* InGa2As2Sb in Imm2: r²SCAN bulk modulus K 57 GPa